Calculated properties

| formula | space group | theory | plasma frequency [eV] | rms Fermi velocity [×10⁵ m/s] | resistivity times mean free path [×10⁻¹⁶ Ω m²] | lowest plasma frequency [eV] | highest plasma frequency [eV] | resistivity times mean free path along best axis [×10⁻¹⁶ Ω m²] |
|---|---|---|---|---|---|---|---|---|
| Zr3FeGa3Ge2 | P-62m, no. 189 | r2SCAN | 2.43 | 2.62 | 23.8 | 2.27 | 2.50 | 22.8 |
| Au5In2Sb2 | P-1 | r2SCAN | 6.46 | 10.1 | 12.6 | 5.88 | 7.02 | 10.9 |
| CaY2Ir2 | P4/mbm, no. 127 | r2SCAN | 3.06 | 4.00 | 23.6 | 2.45 | 4.01 | 15.0 |
| TiNiAu2 | Pmmn | r2SCAN | 3.23 | 3.59 | 18.6 | 1.83 | 4.11 | 11.1 |
| PdCu5 | C2/m | r2SCAN | 7.12 | 8.93 | 8.95 | 6.75 | 7.80 | 7.79 |
| V8C3N2 | C2/m, no. 12 | r2SCAN | 3.06 | 2.37 | 13.2 | 2.63 | 3.26 | 11.9 |
| Y8As3S4 | C2/m, no. 12 | r2SCAN | 2.82 | 4.51 | 31.3 | 2.77 | 2.91 | 30.2 |
| Ni5P2 | P63cm, no. 185 | r2SCAN | 1.53 | 1.53 | 36.7 | 1.44 | 1.68 | 30.6 |
| Ba2Pd | I41/amd, no. 141 | r2SCAN | 2.06 | 3.51 | 43.8 | 1.97 | 2.23 | 34.9 |
| YFeRuGe2 | I-4m2, no. 119 | r2SCAN | 2.54 | 2.86 | 24.2 | 2.52 | 2.54 | 23.6 |
| Pd12Sn3Te | P4/mmm, no. 123 | r2SCAN | 2.95 | 4.40 | 26.6 | 2.29 | 3.23 | 22.3 |
| BaPt2Zn9 | I41/amd, no. 141 | r2SCAN | 3.32 | 3.73 | 19.0 | 3.22 | 3.50 | 16.8 |
| La8PdAl2 | C2/m, no. 12 | r2SCAN | 2.25 | 2.71 | 28.1 | 1.98 | 2.50 | 23.8 |
| ScMg2Al | Cmcm | r2SCAN | 3.71 | 4.26 | 17.7 | 3.34 | 4.14 | 15.5 |
| Sr2NiZn2 | C2/m | r2SCAN | 3.19 | 3.81 | 20.3 | 2.62 | 3.62 | 16.1 |
| HfTi2AlC | P4/mmm, no. 123 | r2SCAN | 3.40 | 3.17 | 14.1 | 3.26 | 3.66 | 12.4 |